First-principles data

Formula, Symmetry, System, Theory, Result
SnGe4SeTe4, #8, -3% biaxial strain in the (100) plane, r²SCAN+rVV10, lattice constant a 7.587 Å; lattice constant b 4.053 Å; lattice constant c 17.70 Å; density 6.113 g/cm³; mean distance to the nearest neighbour 2.762 Å; shortest distance from Ge to its first shell of neighbours 2.725 Å
MoSeTe, P-6m2, -1.2% biaxial strain in the (0001) plane, rev-vdW-DF2, lattice constant a 3.375 Å; lattice constant c 13.62 Å; density 7.478 g/cm³; mean distance to the nearest neighbour 2.631 Å; shortest distance from Se to its first shell of neighbours 2.556 Å; longest distance from Se to its first shell of neighbours 2.556 Å
Ga3Al3NAs5, #25, +0.8% biaxial strain in the (001) plane, PBE, lattice constant a 3.964 Å; lattice constant b 3.964 Å; lattice constant c 16.40 Å; density 4.373 g/cm³; mean distance to the nearest neighbour 2.389 Å; shortest distance from Ga to its first shell of neighbours 2.182 Å
In4PAs3, #160, -, PBEsol, lattice constant a 4.270 Å; lattice constant c 41.83 Å; density 5.394 g/cm³; mean distance to the nearest neighbour 2.601 Å; shortest distance from In to its first shell of neighbours 2.552 Å; longest distance from In to its first shell of neighbours 2.638 Å
BaCaTiNbO6, P4mm, -, PBE, lattice constant a 4.022 Å; lattice constant c 8.047 Å; density 5.282 g/cm³; mean distance to the nearest neighbour 2.137 Å; shortest distance from Ba to its first shell of neighbours 2.844 Å; longest distance from Ba to its first shell of neighbours 2.914 Å
W2AuAl5, P4/mmm, -, PBE, lattice constant a 3.891 Å; lattice constant c 8.283 Å; density 9.264 g/cm³; mean distance to the nearest neighbour 2.751 Å; shortest distance from Al to its first shell of neighbours 2.751 Å; longest distance from Al to its first shell of neighbours 2.871 Å
Bi3NiO6, #159, -, PBE+U, lattice constant a 7.822 Å; lattice constant c 6.171 Å
Cd4SSeTe2, #6, +2.4% biaxial strain in the (001) plane, PBEsol, lattice constant a 7.381 Å; lattice constant b 4.507 Å; lattice constant c 7.423 Å; density 5.487 g/cm³; mean distance to the nearest neighbour 2.648 Å; shortest distance from Cd to its first shell of neighbours 2.548 Å